Computed values

| crystal | space group | system | functional | remark | result |
|---|---|---|---|---|---|
| FeCo₃Ni | No. 160 | - | GGA-PBEsol | - | density of states within about 0.4 eV of the Fermi level 1.197 states/eV per atom; spin polarisation near the Fermi level -44.70 %; largest spin moment on one atom 2.320 μB |
| RuO₂ | No. 136 | silver on the ruthenium site, 1 in 8 | r²SCAN+rVV10 | - | substitution energy 2.97 eV |
| wolframite-type ScNbO4 | P2/c | Re substituting for Nb, 12.5% Re | r²SCAN+D3(BJ)-ATM | - | net spin moment of the cell 2 μB; largest spin moment on one atom 1.014 μB |
| La2Rh2Au | P4/mbm | (100) surface, 11.1 Å film | N12 | doubtful: it includes the strain energy of another functional's geometry | surface energy 1.20 J/m² |
| CaLa₉Y₂ | No. 123 | neutral missing lanthanum atom (site 4 of 4), 24-atom cell | HSE | - | density of states within about 0.4 eV of the Fermi level 1.188 states/eV per atom |
| Sc₂MnFeCGe₂(010) surface | No. 8 | 7.3 Å film | HSE | doubtful: it includes the strain energy of another functional's geometry | surface energy 1.70 J/m² |
| Mg₂ScZn | No. 139 | - | r²SCAN+D3(BJ)-ATM | - | density of states within about 0.4 eV of the Fermi level 0.471 states/eV per atom |
| PbCdBr₂I₂ | No. 12 | - | PBEsol+D3(BJ) | - | mean electron mass 0.39 electron masses |